Simulation summary

Q: What does DFT-r2SCAN give for Cs<sub>4</sub>Mg<sub>3</sub>H<sub>10</sub> (space group No. 64)?
A: The average longitudinal optical (LO) phonon energy is 83 meV.

Q: What does r2SCAN+U give for CoIn2O4 (space group Fd-3m) (at 600 K)?
A: The phonon frequency below which 50% of the heat is carried is 48 1/cm and the phonon frequency below which 90% of the heat is carried is 135 1/cm.

Task: estimate the r2SCAN+rVV10 result for Rb<sub>2</sub>AgVSe<sub>4</sub> (space group No. 70).
Answer: one-dimensional r.m.s. amplitude of vibration of rubidium atoms at 298 K 0.183 Å, one-dimensional r.m.s. amplitude of vibration of silver atoms at 298 K 0.173 Å, one-dimensional r.m.s. amplitude of vibration of vanadium atoms at 298 K 0.122 Å and one-dimensional r.m.s. amplitude of vibration of selenium atoms at 298 K 0.152 Å

Q: What does HSE06+SOC give for electrons in CsSr2Nb3O10 (space group P4/mmm)?
A: The thermopower S with 1e+18 carriers/cm³ at 300 K is -430 μV K⁻¹, the thermopower S with 1e+19 carriers/cm³ at 300 K is -232 μV K⁻¹ and the thermopower S with 1e+20 carriers/cm³ at 300 K is -56 μV K⁻¹.

Task: estimate the HSE06+SOC result for holes in the valence band of GeP<sub>2</sub>S<sub>6</sub> (space group No. 146).
Answer: thermopower S with 1e+18 carriers/cm³ at 300 K 745 μV K⁻¹, thermopower S with 1e+19 carriers/cm³ at 300 K 547 μV K⁻¹, thermopower S with 1e+20 carriers/cm³ at 300 K 349 μV K⁻¹ and thermopower S with 1e+21 carriers/cm³ at 300 K 153 μV K⁻¹

Task: estimate the DFT-r2SCAN result for Sr<sub>2</sub>C<sub>3</sub> (space group No. 43) (remark: signs depend on the cell's orientation).
Answer: r<sub>33</sub>^el 3.13 pm/V, r<sub>42</sub>^el 2.84 pm/V, r<sub>23</sub>^el 2.33 pm/V, r<sub>13</sub>^el 0.45 pm/V and r<sub>51</sub>^el 0.68 pm/V

Q: What does DFT-HSE06 give for ZnSnP<sub>14</sub> (space group No. 62)?
A: The intrinsic carrier density at 900 K is 3.8e+15 per cm³.

Q: What does r2SCAN+U give for La<sub>2</sub>CoCrO<sub>6</sub> (space group No. 14) (600 K)?
A: The lattice thermal conductivity (κ<sub>l</sub>) along [100] is 3.1 W m⁻¹ K⁻¹, the lattice thermal conductivity κ<sub>l</sub> in the b direction is 2.9 W m⁻¹ K⁻¹ and the lattice thermal conductivity along the c axis is 2.7 W m⁻¹ K⁻¹.